DFT results

ZrTi2MoZn2 (No. 65) by r²SCAN -> density of states within about 0.2 eV of the Fermi level 0.851 states/eV per atom
Sr4Au3Sb (No. 139), -1% isotropic strain within the (001) plane by r²SCAN -> strain normal to the (001) plane 0.761 %
Ag2PdAl3 (No. 156) by EAM (force field) (remark: doubtful: it relaxed to a cell whose proportions differ from the given one's by over 8%; without LO-TO splitting) -> highest zone-center phonon frequency 268 cm⁻¹
PuCo2Si2 (No. 69), +2.25% strain applied along the [100] axis by WC -> density of states within about 0.4 eV of the Fermi level 1.733 states/eV per atom, largest spin moment on one atom 4.660 μB